Simulation summary

RPBE//r2SCAN+rVV10 run on amorphous Si3N4 surface with 4.3 F/nm² and 4.3 NH/nm², etch step (*N)SiF3 + H2O(g) → *NH + SiF3(OH)(g) (H2O breaking the last Si-N back bond; once the site has reacted with 2 HF), at the Si that starts bonded to F at 1.57, F at 1.57, F at 1.58 and N at 1.68 Å, whose 1.68 Å bond breaks, 1.16 nm² cell (remark: not checked against measurements; one patch of a glass that a learned potential made; one site of one small amorphous model; the reference surface relaxed to a lower form; the surface is metastable, as it has a lower form) finished: adsorption energy before reaction (negative if bound) = -0.22 eV, reaction energy (from the separated reactants to the separated products, at the best site found) = -0.39 eV
transition-state theory on rev-vdW-DF2//r2SCAN+rVV10 run on bare Ru(0001), benzotriazole adsorbed, 1.01 nm² cell (remark: this method missed its lab check on desorption) finished: Arrhenius activation energy of molecular desorption (250 °C) = 2.76 eV, log10 of the rate constant of molecular desorption in s⁻¹ (150 °C) = -13.5, log10 of the rate constant of molecular desorption in s⁻¹ (250 °C) = -7.2, log10 of the rate constant of molecular desorption in s⁻¹ (350 °C) = -3.0, log10 of the rate constant of molecular desorption in s⁻¹ (450 °C) = 0.1
LAK on r2SCAN geometries run on non-crystalline In–Ga–Zn oxide with [In]:[Ga]:[Zn] = 1:3:2, O atom (neighbours Zn at 1.90 Å (which has 4 O), Ga at 1.91 Å (4 O), Ga at 1.93 Å (4 O); 1.77 Å from the defect) at an O vacancy (charge +1; the missing O was bonded to 2 Ga and 1 Zn; nearest metals Ga at 1.7 Å, Ga at 1.7 Å, Zn at 2.6 Å, Ga at 3.3 Å and Zn at 3.5 Å) (remark: not checked against measurements; a learned potential made the glass; this form is never the stable one in HSE06) finished: isotropic ¹⁷O hyperfine coupling = -91.0 MHz, principal ¹⁷O hyperfine value (smallest in size) = -80.0 MHz, principal ¹⁷O hyperfine value (middle in size) = -80.0 MHz, principal ¹⁷O hyperfine value (largest in size) = -113 MHz
optB88-vdW//r2SCAN+rVV10 run on amorphous HfO2 with 6.7 OH per nm², (cyclopentadienyl)tris(dimethylamido)hafnium adsorbed on a full inhibitor layer of methanesulfonic acid (bound by MeSO3H + OH* → CH3SO3* + H2O; 4.2 per nm²), 1.19 nm² cell (remark: not checked against measurements; one patch of a glass that a learned potential made) finished: molecular adsorption energy (negative if bound) = -0.99 eV
LC-ωPBE-D3(BJ)/SMD//B3LYP-D4 run on Si–Cl bond rupture by F⁻(aq) in the post-halogen-etch silicon model cluster Si(SiH3)3–Cl, 3 further explicit waters, etchant at 1 mol/L, associative path (remark: this method missed its lab check; the change with temperature is unreliable; rough, as its top isn't a saddle) finished: log10 of the Eyring rate per bond in s⁻¹ (80 °C, 1 mol/L of etchant) = 5.9
rev-vdW-DF2 run on antiparallel MoS2/WS2 van der Waals bilayer with stacking sequence AbA/BaB (bottom layer first), sites lettered from the bottom, anions in capitals, strained to a common lattice, doped by two symmetric gates, carriers at 300 K, atoms held fixed (remark: not checked against measurements) finished: share of the carriers on layer 1 from the bottom with 3×10¹³ holes per cm² = 0.44, share of the carriers on layer 2 from the bottom with 3×10¹³ holes per cm² = 0.56, share of the carriers on layer 1 from the bottom with 1×10¹³ holes per cm² = 0.43, share of the carriers on layer 2 from the bottom with 1×10¹³ holes per cm² = 0.57, share of the carriers on layer 1 from the bottom with 0.3×10¹³ holes per cm² = 0.42, share of the carriers on layer 2 from the bottom with 0.3×10¹³ holes per cm² = 0.58
harmonic transition-state theory on rev-vdW-DF2 run on reaction Mo(N(CH3)2)3(NH2)* → Mo(N(CH3)2)3* + NH2* on Mo/N-terminated β-Mo2N(001) (remark: this method missed its lab check on barriers) finished: log10 of the forward rate constant in s⁻¹ (200 °C) = 8.4, log10 of the forward rate constant in s⁻¹ (300 °C) = 9.3, log10 of the forward rate constant in s⁻¹ (400 °C) = 10.0, log10 of the backward rate constant in s⁻¹ (300 °C, per site at unit coverages) = 5.8
PBE0-D3(BJ)//ωB97X-D3(BJ) run on the gas-phase dissociative electron attachment e⁻ + VO2F → VOF⁻ + O (remark: not checked against measurements) finished: thermochemical threshold energy at 0 K = 3.53 eV
scalar-relativistic CCSD(T) run on isolated system of one neutral lithium atom and one neutral titanium atom, lowest electronic state found, relative to the separate atoms (remark: not checked against measurements) finished: interaction energy (2.2 Å apart) = 0.026 eV
r2SCAN+rVV10 run on α-cristobalite SiO2(101) with 4.9 Si-H per nm², etch step (*O)3SiH + HF(g) + NH3(g) → (*O)3SiF + H2(g) + NH3(g) (HF replacing H, with NH3 as the proton's relay), 1.63 nm² cell finished: length of the new Si-F bond in the product = 1.58 Å
RPBE//rev-vdW-DF2 run on NO adsorbed on Mo(321), 1.11 nm² cell (remark: lies above a mixture of thinner and denser layers in rev-vdW-DF2) finished: mean adsorption energy per adsorbate (negative if bound) (6.3 per nm²) = -2.72 eV, mean adsorption energy per adsorbate (negative if bound) (12.6 per nm²) = -2.25 eV
one-shot HSE06 on r2SCAN+rVV10 orbitals and geometries run on free-standing (001) slab of polar orthorhombic (Pca21) HfO2 with 6 cation layers, polar axis c, 1×2 cell, with 2 × (OH⁻ added on the positive face and H⁺ added on the negative face), doped with 2 Sm for Hf and 1 O vacancy per 52 Å² cell, dopants in the outermost cation layer at the polarization's negative face (remark: not checked against measurements) finished: solution energy (taking up bixbyite Sm2O3 and giving off monoclinic HfO2) = -0.494 eV per Sm
HSE06 (relaxed in HSE06) run on F on O's site in amorphous In-Ga-Zn oxide (In:Ga:Zn = 1:4:1), at an O site originally bonded to Ga at 1.90 Å, Ga at 1.90 Å, Ga at 1.92 Å, Fermi level at the conduction band minimum, against ½F2 and ½O2 (remark: a learned potential made the glass; not checked against measurements; one site in one model; may include the glass's own relaxation; includes a lasting rearrangement of the glass) finished: formation energy (charge -1) = 0.35 eV
r2SCAN+rVV10 run on otherwise H-covered GaN(0001), reaction H2(g) + C2H5* → H* + C2H6(g) (exchange with a surface group; the molecule's H atom bonds to the surface group's C atom, and the rest of the molecule stays on the surface) at a surface Ga atom, H on three top atoms in four, a neighbouring Ga bears H, 1.05 nm² cell (remark: not checked against measurements) finished: activation barrier (from the adsorbed state) = 1.01 eV, transition-state energy (relative to the separated reactants) = 0.77 eV, reverse barrier (from the adsorbed products) = 1.30 eV, overall barrier (largest rise from any state to a later one, desorption included) = 1.01 eV
CCSD(T)//PBE0-D3(BJ) run on gas-phase reaction Zn(acac)2(NH3) → Zn(acac)2 + NH3, acac: acetylacetonato (remark: not checked against measurements) finished: bond dissociation enthalpy at 298 K = 36.4 kJ/mol
r²SCAN run on low-density amorphous InGaZnO4 (5.53 g/cm³), O atom (bonded to 2 Ga and 1 Zn; 2.92 Å from the defect) at an O vacancy holding two H (charge +2; as one H on metal and a hydroxyl; the missing O was bonded to 2 In and 1 Zn; nearest metals In at 2.1 Å, In at 2.1 Å, Zn at 2.6 Å, Zn at 3.6 Å and Zn at 3.6 Å) (remark: not checked against measurements; a learned potential made the glass; without the cell's charged background, about 0.2 eV higher per unit of positive charge; with the core hole its sign may differ) finished: initial-state O 1s binding-energy shift (relative to its element's mean in the defect-free film) = 0.65 eV, initial-state O 1s binding-energy shift (relative to the same atom without the defect) = 0.33 eV
TASK on r2SCAN geometries run on GaN (P63mc) with Si on 2.78% of the Ga sites (1.2×10²¹ cm⁻³), periodic array of neutral dopants, at the undoped r2SCAN lattice, no spin-orbit coupling (remark: not checked against measurements) finished: calculated band gap of the undoped host = 2.987 eV
RPBE//rev-vdW-DF2 run on reaction 4/3 CoAl(s) + [CoCl2]2(g) → 10/3 Co(s) + 2/3 [AlCl3]2(g) (remark: this method missed its lab check, putting depositions too far uphill) finished: electronic reaction energy = -3.78 eV, reaction free energy with each gas at 1 bar (200 °C) = -3.26 eV, reaction free energy with each gas at 1 bar (300 °C) = -3.15 eV, reaction free energy with each gas at 1 bar (400 °C) = -3.05 eV
r2SCAN+rVV10 run on a 5-atom Ru cluster on bare ZrN(100), unreacted with the surface (remark: this method missed its lab check) finished: energy of the heaped or upright form less the flat-lying form = -0.93 eV
PBE0-D3(BJ)//ωB97X-D3(BJ) run on the gas-phase ion-pair formation e⁻ + 2-C4F8 → CF3CFCFCF2⁺ + F⁻ + e⁻, parent molecule: (E)-octafluoro-2-butene (remark: not checked against measurements) finished: thermochemical threshold energy at 0 K = 9.83 eV
r²SCAN run on amorphous In-Ga-Zn oxide (In:Ga:Zn = 3:1:2), In atom (with a share of the trapped electrons; neighbours O at 2.05, 2.18, 2.23 and 2.25 Å; nearest metal In at 2.88 Å; 5.35 Å from the defect) at interstitial H (charge -1; as a hydroxyl; nearest metals Zn at 2.3 Å, Zn at 2.5 Å, In at 2.8 Å, In at 2.8 Å and Zn at 2.9 Å) (remark: a learned potential made the glass; it may ionize in a larger cell; metals trap two of the electrons, and in HSE06 such forms are almost never as stable as charge +1) finished: gain of s electrons in the atom's sphere (relative to the same atom without the defect) = 0.10
rev-vdW-DF2//r2SCAN+rVV10 run on Nb(110) with its terrace covered by 7.3 F per nm², etch step *NbF2 + *F → NbF3(g) (the Nb is an adatom, and takes F from the terrace), 1.23 nm² cell (remark: not checked against measurements) finished: reaction energy (to the adsorbed products, before desorption) = 0.62 eV
ωB97M-V//ωB97X-D3(BJ) run on gaseous SiMe(NMe2)2, name: bis(dimethylamido)(methyl)silicon finished: Si 3p share of the orbital emptied by vertical ionization = 44 %, N 2p share of the orbital emptied by vertical ionization = 20 %, Si 3s share of the orbital emptied by vertical ionization = 15 %, C 2p share of the orbital emptied by vertical ionization = 8 %, H 1s share of the orbital emptied by vertical ionization = 7 %, root-mean-square radius of the orbital emptied by vertical ionization = 1.9 Å
PBE0-D3(BJ)//ωB97X-D3(BJ) run on the gas-phase ion-pair formation e⁻ + NiCl2(cod) → NiCl(cod)⁺ + Cl⁻ + e⁻, cod: 1,5-cyclooctadiene (remark: not checked against measurements; a ground state's spin is unsure) finished: thermochemical threshold energy at 0 K = 6.47 eV
RPBE//rev-vdW-DF2 run on elementary step SiF2N(CH3)2* → N(CH3)2* + SiF2* on Ni-terminated δ-phase Ni2Si(100) (b < a < c setting) finished: activation barrier from the adsorbed reactant = 1.26 eV
transition-state theory on optB88-vdW//r2SCAN+rVV10 (no better than guessing on published processes) run on clean ruthenium (0001) versus OH-terminated amorphous HfO2 (6.7 OH/nm²), initial uptake of HfCl4 after the inhibitor butanal (100 Pa; a layer with a one-molecule gap in each cell wherever it stays), precursor at 10 Pa (remark: r2SCAN+rVV10 missed its lab check on sticking probabilities; first steps on ideal surfaces, not a film's selectivity; one patch of a glass that a learned potential made; this approach missed its lab check on selectivity; uptake on HfO2 is rough; uptake on Ru(0001) may be too high) finished: log10 of the uptake rate on Ru(0001) over that on HfO2 (150 °C) = 0.0, log10 of the uptake rate on Ru(0001) over that on HfO2 (250 °C) = 0.0, log10 of the uptake rate on Ru(0001) over that on HfO2 (350 °C) = 0.0
r²SCAN run on P42/nmc-phase ZrO2 whose cation sites are 12.5% Y and whose O sites are 3.12% vacant, the vacancies compensating the dopant, clamped to the polar phase's (111) plane at -2% biaxial strain, in its own lowest orientation, one quasi-random Zr28Y4O62 cell (remark: not checked against measurements; the tetragonal cell is distorted, and is tetragonal only on average) finished: shortest edge of the pseudocubic cell = 5.136 Å, middle edge of the pseudocubic cell = 5.137 Å, longest edge of the pseudocubic cell = 5.143 Å
detailed balance with unit sticking on optB88-vdW//rev-vdW-DF2 run on SiH3F adsorbed on Si-terminated IrSi(011) (axes b < a < c) (remark: the same calculation in rev-vdW-DF2 missed its lab check on binding energies; some starts fell apart, so it may be short-lived) finished: log10 of the desorption rate constant in s⁻¹ (200 °C) = 12.1, log10 of the desorption rate constant in s⁻¹ (300 °C) = 12.5, log10 of the desorption rate constant in s⁻¹ (400 °C) = 12.7
ωB97M-V/C-PCM//B3LYP-D4 run on reaction of H2O2 with GeH(SiH3)3 in water to give H2O and Ge(OH)(SiH3)3, undissociated molecules at 1 mol/L in pure water, no explicit solvent (remark: checked against only a few measurements) finished: Gibbs energy of reaction at 25 °C = -334.3 kJ/mol
r2SCAN+rVV10 run on amorphous Ta2O5 with 4.7 OH per 100 Å² of surface, reaction O-H* + Ru(EtCp)2 → O-Ru(EtCp)* + EtCpH (Ru(EtCp)2 = bis(ethylcyclopentadienyl)ruthenium) at a full inhibitor layer of butylphosphonic acid (bound by BuPO3H2 + OH* → PC4H10O3* + H2O; 4.7 per nm²), less one molecule per cell,, 1.27 nm² cell (remark: not checked against measurements; one patch of a glass that a learned potential made; the reference layer relaxed to a lower form; the separated products may be too high; the slab has a lower form) finished: reaction energy (from the separated reactants to the separated products) = 1.75 eV
rev-vdW-DF2//r2SCAN+rVV10 run on initially bare RuAl(110), after adsorbing 12.0 Br per nm², reaction 1/2 Br2(g) → Br(surface), 1.00 nm² cell (remark: r2SCAN+rVV10 missed its lab check; a rebuilt layer, which a real surface needn't reach; r2SCAN+rVV10's magnetism here may be an artefact) finished: mean reaction energy (from zero up to this coverage) = -1.60 eV, mean reaction energy (from 8.0 per nm² up to this coverage) = -0.86 eV
r2SCAN molecular dynamics run on bare W(100), one impact of a neutral 15 eV He atom, incident along the normal, on a line that passes 0.77 Å from W at the top and 1.23 Å from W 1.5 Å below the top, slab at 0 K (remark: not checked against measurements; one trajectory, not a mean) finished: kinetic energy of the reflected He = 14.15 eV, share of its energy that the reflected He keeps = 94.3 %, exit angle of the reflected He (from the normal) = 29 degrees, scattering angle of the reflected He (from its incident direction) = 151 degrees